DFT results

We ran r²SCAN-D4//ωB97X-D3(BJ) on the gas-phase oxidative addition of H2O to MoCl4 to form MoH(OH)Cl4 (remark: the same calculation in ωB97M-V missed its lab check on transition metals' reaction enthalpies) and found that its heat of reaction ΔH at 298 K is 71.1 kJ/mol.